| crystal | symmetry | case | functional | result |
|---|---|---|---|---|
| In4GaAsSb4 | R3m | at 4.5 GPa | PET-OMat-S (machine-learned potential) | volume 30.9 Å³ per atom |
| tetragonal Zr2TiSb | P4/mmm, No. 123 | - | PBEsol | resistivity times mean free path, ρλ (mean over directions) 10.12 10⁻¹⁶ Ω m²; resistivity times mean free path, ρλ (in the basal plane) 10.13 10⁻¹⁶ Ω m²; resistivity times mean free path, ρλ (along c) 10.09 10⁻¹⁶ Ω m²; Poisson's ratio (Hill average) 0.343 |
| trigonal Ga2Al2P3Sb | P3m1, No. 156 | - | GFN1-xTB (tight binding) | elastic constant C44 17.75 GPa; Poisson's ratio (Hill average) 0.322; Vickers hardness (empirical estimate) 4.120 GPa; longitudinal speed of sound in a polycrystal 5.309 km/s; transverse speed of sound in a polycrystal 2.723 km/s; elastic Debye temperature 319.2 K |
| tetragonal Zn2Cu | P4/nmm, No. 129 | -1.2% biaxial strain parallel to (001) | HISS | density of states within about 0.2 eV of the Fermi level 0.167 states/eV per atom; energy relative to the unstrained cell -0.012 meV/atom; mean in-plane stress, positive in tension -0.167 GPa |